With r²SCAN+rVV10, we obtain for sodium silver strontium iodide (NaAgSrI₄) in Imma a distance between the nearest silver and iodine atoms of 2.80 Å, a distance between the nearest sodium and iodine atoms of 3.17 Å and a distance between the nearest strontium and iodine atoms of 3.25 Å.
With HSE06, we obtain for sodium tetrabromogallate (NaGaBr₄) in Pnma a calculated lowest direct bandgap of 4.78 eV and a calculated energy gap including spin-orbit interaction of 4.68 eV.
Calculations on intermetallic Sr₂Pd₃Zn₆ in P6̄2m with r²SCAN yield a (ρλ)_max (worst transport axis) of 15.1 ×10⁻¹⁶ Ω m².
Calculations on manganic fluoride (MnF₃) in P4/m with r²SCAN+U yield a formation energy from the elements of -2.75 eV/atom. In experiments on MnF3 (C2/c), the formation enthalpy is -2.775 eV/atom (298.15 K).
With r²SCAN+rVV10, we obtain for RbAcSiTe₄ in P2₁/m a volume of 37.8 Å3/atom.
With r²SCAN+U, we obtain for YbU(BO₃)₂ in R3̄ a R at λ = 450 nm of 11 %, a R at λ = 550 nm of 11 %, a R at λ = 633 nm of 10 % and a R at λ = 650 nm of 10 %.
With r²SCAN, we obtain for lanthanum iridium germanide (La₆Ir₃Ge) in P2₁/m a distance between the nearest lanthanum and iridium atoms of 2.80 Å and a distance between the nearest lanthanum and germanium atoms of 3.14 Å.
Calculations on strontium silver germanide (SrAg₃Ge) in I4mm with r²SCAN yield an ε″ (interband, 0.5 eV) of 21, an ε″ (interband, 0.75 eV) of 27, an ε″ (interband, 1 eV) of 22, an ε″ (interband, 1.25 eV) of 18, an ε″ (interband, 1.5 eV) of 16 and an ε″ (interband, 2 eV) of 21.
With r²SCAN, we obtain for intermetallic La₃Mg₃AuTl₂ in P6̄2m a principal component of the electric field gradient at the lanthanum site of 7.07 ×10²¹ V/m², a La-site field-gradient asymmetry parameter of 0.69, an unsigned quadrupole coupling constant (QCC) of La of 35.2 MHz, a maximum lanthanum nuclear quadrupole resonance (NQR) frequency of 7.17 MHz, a principal component of the electric field gradient at the magnesium site of -0.17 ×10²¹ V/m² and a Mg-site field-gradient asymmetry parameter of 0.15.
With r²SCAN+rVV10 shifted to the HSE06 gap, we obtain for thallium cerium silver sulfide (Tl₂CeAg₂S₄) in C2/m a calculated blueshift of the absorption onset from the bandgap of 0.36 eV, a direct absorption edge (α = 10 μm⁻¹) of 2.33 eV, an α_direct at λ = 589 nm of 1.7 per μm and an ideal solar cell efficiency for a 0.5 μm thick absorber with direct absorption only of 17.7 %.
With HSE06, we obtain for potassium sodium neptunium sulfide (KNa₃Np₂S₆) in C2/m a calculated electronic band gap of 2.22 eV.
Calculations on CaCuGeO₄·H₂O in P2₁/c with r²SCAN+U yield an average Bader volume per Ca atom of 11.8 Å^3, an average Bader volume per Cu atom of 13.3 Å^3, an average Bader volume per Ge atom of 7.7 Å^3, an average Bader volume per O atom of 15.1 Å^3 and an average Bader volume per H atom of 1.5 Å^3.
With r²SCAN, we obtain for CsK2Br3 in P-3m1 a r²SCAN bandgap excluding SOC of 5.00 eV.
Calculations on rubidium lithium gold fluoride (Rb₃Li₂AuF₉) in P3̄m1 with r²SCAN shifted to the HSE06 gap yield an index of refraction at 589 nm for light polarized perpendicular to the c-axis of 1.85 and an index of refraction along c at a wavelength of 589 nm of 1.67.
With r²SCAN+U, we obtain for CsMnP₄O₁₂ in P2₁ an occupation n_2p per O atom of 5.0 and a DOS-weighted average of E − E_VBM over occupied O 2p states of -3.53 eV.
Calculations on intermetallic Sc₄Pd₃In in R3̄m with r²SCAN (remark: metallic, and in good metals electrons carry most of the heat) yield a ratio of bulk modulus to shear modulus of 2.90, a longitudinal sound velocity of 4.82 km/s, a shear wave velocity of 2.34 km/s, an average elastic wave velocity v_m of 2.63 km/s, a T_Debye of 294 K and a κ_ph,min of 0.74 W/m-K.
With r²SCAN, we obtain for Pd3Se2 in R32 a Drude plasma energy ħΩ_p of 3.42 eV, a square root of the mean-square Fermi velocity of 4.77 ×10⁵ m/s, a ρ·λ of 21.4 ×10⁻¹⁶ Ω m², a minimum plasma frequency of 3.39 eV, a Drude plasma energy (maximum over directions) of 3.49 eV and a ρλ product along the best axis of 21.2 ×10⁻¹⁶ Ω m².
Calculations on K₂UBr₄F₂ in C2/m with r²SCAN+U yield a calculated electronic band gap of 2.06 eV.
With r²SCAN, we obtain for intermetallic Ca₅Au₂Ga₂ in Cmce an ε″ (interband, 0.5 eV) of 73, an ε″ (interband, 0.75 eV) of 35, an ε″ (interband, 1 eV) of 23, an ε″ (interband, 1.25 eV) of 18, an ε″ (interband, 1.5 eV) of 16 and an ε″ (interband, 2 eV) of 14.
Calculations on intermetallic TiPd₃Sn in Cmcm with r²SCAN yield a wavelength of the reflectance dip of 540 nm and a R at the reflectance dip of 49 %.
Calculations on C₂₂H₂₀F₁₂HgN₄P₂ in P1̄ with r²SCAN + spin-orbit coupling yield a r2SCAN E_g w/ SOC of 3.93 eV.
Calculations on La2AgIn in P4/mmm with r²SCAN yield an occupation n_5d per La atom of 2.2, an occupied La 5d band center relative to the Fermi level of -1.67 eV, an occupation n_4f per La atom of 0.1, an occupied La 4f band center relative to the Fermi level of -1.21 eV, an occupation n_4d per Ag atom of 9.7 and an occupied Ag 4d band center relative to the Fermi level of -5.00 eV.
With HSE06, we obtain for bismuth americium ruthenium oxide (BiAm₃Ru₄O₁₄) in R3̄m a calculated lowest direct bandgap of 0.86 eV.
Calculations on intermetallic Mg₅Pt in Pmma with r²SCAN yield a calculated electronic band gap of 0.00 eV.